PW91 predicts that the (100) surface of MgCu2O3 (space group Pmmn) (4.1 Å film) has a WF of 5.0 eV.